DFT results

eulytite-type Bi₄Ge₃O₁₂, Al_Ge defect
functional: r2SCAN with HSE06 band edges
remark: further charges may be stable
no-phonon line energy for electron trapping by the defect in charge state 0: 4.20 eV
E_rel (e⁻ capture at q = 0): 1.07 eV
average phonon energy ⟨ħω⟩ for electron trapping at a defect of charge 0: 49 meV
lower bound on the Huang–Rhys factor S for electron capture in charge state 0: 22.1
classical ΔEb for nonradiative electron capture at charge 0: 2.28 eV
luminescence peak if a centre of charge 0 captures an electron radiatively: 3.13 eV

orthorhombic Sb₂S₃, Cl_S defect, Wyckoff 4c, x = 0.38, y = 0.25, z = 0.56
functional: r2SCAN+rVV10 with HSE06 band edges
ZPL (h⁺ capture at q = -1): 1.08 eV
relaxation energy E_rel (hole capture, initial charge -1): 0.71 eV
avg. phonon energy (h⁺ capture at q = -1): 12 meV
lower-bound Huang-Rhys factor for capture of a hole by the defect with charge -1: 61.7
classical hole capture barrier (q = -1): 0.05 eV

Sr₂BaO₃ [Immm], v_Sr defect
functional: r2SCAN with HSE06 band edges
remark: further charges may be stable
no-phonon line energy for electron trapping by the defect in charge state -1: 3.04 eV
E_rel (e⁻ capture at q = -1): 0.79 eV
average phonon energy ⟨ħω⟩ for electron trapping at a defect of charge -1: 36 meV
lower bound on the Huang–Rhys factor S for electron capture in charge state -1: 21.9
classical ΔEb for nonradiative electron capture at charge -1: 1.59 eV
luminescence peak if a centre of charge -1 captures an electron radiatively: 2.24 eV

Mg₂GeO₄ [Pnma], N_O defect, Wyckoff 4c, x = 0.41, y = 0.25, z = 0.29
functional: r2SCAN with HSE06 band edges
ZPL (h⁺ capture at q = -1): 2.77 eV
relaxation energy E_rel (hole capture, initial charge -1): 1.09 eV
avg. phonon energy (h⁺ capture at q = -1): 65 meV
lower-bound Huang-Rhys factor for capture of a hole by the defect with charge -1: 16.7
classical hole capture barrier (q = -1): 0.65 eV
emission peak energy for radiative hole capture in charge state -1: 1.68 eV

AlCu₂BSe₄ [I-4], B_Al defect
functional: r2SCAN with HSE06 band edges
ZPL (h⁺ capture at q = -2): 2.12 eV
relaxation energy E_rel (hole capture, initial charge -2): 0.22 eV
avg. phonon energy (h⁺ capture at q = -2): 36 meV
lower-bound Huang-Rhys factor for capture of a hole by the defect with charge -2: 6.0
classical hole capture barrier (q = -2): 4.18 eV
emission peak energy for radiative hole capture in charge state -2: 1.90 eV

Y2(CN2)3 [R-3c], Ca on Y's site
functional: r2SCAN with HSE06 band edges
remark: further charges may be stable
no-phonon line energy for electron trapping by the defect in charge state 0: 4.00 eV
E_rel (e⁻ capture at q = 0): 0.80 eV
average phonon energy ⟨ħω⟩ for electron trapping at a defect of charge 0: 58 meV
lower bound on the Huang–Rhys factor S for electron capture in charge state 0: 13.7
classical ΔEb for nonradiative electron capture at charge 0: 3.24 eV
luminescence peak if a centre of charge 0 captures an electron radiatively: 3.21 eV

Mo₃Sc₂O₁₂ [Pbcn], Mo_Sc defect
functional: r2SCAN with HSE06 band edges
remark: further charges may be stable
no-phonon line energy for electron trapping by the defect in charge state +2: 2.67 eV
E_rel (e⁻ capture at q = +2): 0.64 eV
average phonon energy ⟨ħω⟩ for electron trapping at a defect of charge +2: 97 meV
lower bound on the Huang–Rhys factor S for electron capture in charge state +2: 6.6
classical ΔEb for nonradiative electron capture at charge +2: 1.60 eV
luminescence peak if a centre of charge +2 captures an electron radiatively: 2.03 eV

Sb2Te2S [R-3m], interstitial S
functional: r2SCAN+rVV10 with HSE06 band edges
no-phonon line energy for electron trapping by the defect in charge state +2: 0.25 eV
E_rel (e⁻ capture at q = +2): 0.28 eV

V₂Zn₄O₉ [P2₁], Va_V defect, 2a (0.14, 0.17, 0.0)
functional: r2SCAN with HSE06 band edges
remark: further charges may be stable
ZPL (h⁺ capture at q = -1): 2.09 eV
relaxation energy E_rel (hole capture, initial charge -1): 1.25 eV
emission peak energy for radiative hole capture in charge state -1: 0.84 eV
300 K emission peak width (FWHM) for capture of a VBM hole by the -1 charge state: 0.63 eV

WOF4 [I4], Ta on W's site
functional: r2SCAN+rVV10 with HSE06 band edges
remark: further charges may be stable
no-phonon line energy for electron trapping by the defect in charge state 0: 3.68 eV
E_rel (e⁻ capture at q = 0): 1.99 eV
average phonon energy ⟨ħω⟩ for electron trapping at a defect of charge 0: 41 meV
lower bound on the Huang–Rhys factor S for electron capture in charge state 0: 48.3
classical ΔEb for nonradiative electron capture at charge 0: 0.36 eV
luminescence peak if a centre of charge 0 captures an electron radiatively: 1.69 eV

WRb₂O₄ [C2/m], Ta_W defect
functional: r2SCAN with HSE06 band edges
remark: further charges may be stable
no-phonon line energy for electron trapping by the defect in charge state 0: 3.65 eV
E_rel (e⁻ capture at q = 0): 0.92 eV
average phonon energy ⟨ħω⟩ for electron trapping at a defect of charge 0: 46 meV
lower bound on the Huang–Rhys factor S for electron capture in charge state 0: 20.0
classical ΔEb for nonradiative electron capture at charge 0: 2.01 eV
luminescence peak if a centre of charge 0 captures an electron radiatively: 2.72 eV

Zn₃HgSe₄ [Pmn2₁], F_Se defect, site multiplicity 4, Wyckoff letter b, coordinates 0.24, 0.66, 0.36
functional: r2SCAN+rVV10 with HSE06 band edges
no-phonon line energy for electron trapping by the defect in charge state 0: 1.02 eV
E_rel (e⁻ capture at q = 0): 1.13 eV
average phonon energy ⟨ħω⟩ for electron trapping at a defect of charge 0: 10 meV
lower bound on the Huang–Rhys factor S for electron capture in charge state 0: 115.8
classical ΔEb for nonradiative electron capture at charge 0: 0.00 eV